Formula; Functional; Lowest optical phonon at Γ (negative if imaginary) by a learned potential [cm⁻¹]; Highest phonon at Γ without the LO shift by a learned potential [cm⁻¹]; Lowest phonon among the waves that double the cell (negative if imaginary) by a learned potential [cm⁻¹]; Most imaginary phonon (negative, or 0 if there is none) by a learned potential [cm⁻¹]; Top of the phonon spectrum by a learned potential [cm⁻¹]; Mean phonon frequency by a learned potential [cm⁻¹]
pyrochlore Y2Ge2O7; a learned potential, harmonic, on a structure that the potential relaxed and DFT didn't; 96; 781; 98; 0; 807; 401